## Ga<sub>9</sub>La<sub>3</sub>Mg<sub>2</sub> (C2/m, No. 12)
PBEsol results
DOS near E<sub>F</sub> (about ±0.4 eV): 0.371 states/eV per atom